## bare Ir(111) surface, surface Ir atom (bonded to 9 Ir, and to O and C of the adsorbate; 0.1 Å above the adsorbate-free surface's top heavy atom) beside intact adsorbed CoCp(CO)2, adsorbed at an areal density of 0.98/nm²
r2SCAN+rVV10 results
remark: partly dissociated, with a bond stretched by over 18%; at best metastable, as a reacted form is lower
d_min(Ir–Ir): 2.68 Å
longest Ir–Ir bond: 2.78 Å
surface–adsorbate Ir–O bond length: 2.19 Å
surface–adsorbate Ir–C bond length: 2.53 Å